crystal	symmetry	expt.	theory	remark	result
tungstic oxide	P4/nmm	WO3 (monoclinic, P21/c): formation enthalpy = -842.7 kJ/mol (298 K)	HSE06	-	formation energy -2.12 eV per atom
Ni2VPb	Cmmm	-	r2SCAN	-	atomic volume 16.6 Å³ per atom
Ba3Ag4Bi4	Immm	-	r²SCAN+rVV10	-	net magnetic moment μ 0.00 μB per atom
Ba6Mg23	Fm-3m	-	PBEsol	the magnetic order is undecided	maximum local magnetic moment 0.03 Bohr magnetons; volume magnetization μ_0M 0.01 T; absolute value of the spin polarization at E_F 0.00 %